Within HSE06+BSE, disilicon dinitride oxide in #36 (+4.5% biaxial strain in the (001) plane) is found to have a n(589 nm) with excitonic effects of 1.941. Experimentally, unstrained Si2N2O (sinoite, Cmc21) has a refractive index of 1.85 (at 589 nm, greatest principal value).